According to r2SCAN+rVV10, scandium plutonium bromide (ScPu₂Br₆) [C2/m] has a width of the fully spin-polarized energy window below the VBM of 3.63 eV and an opposite-spin CBM relative to the overall CBM of 0.30 eV. At the r2SCAN+rVV10 level, BaIn2Se4 [Cccm] shows a me* along a of 0.20 m_0, an electron effective mass along the c axis of 0.49 m_0 and an electron effective mass along [010] of 0.74 m_0.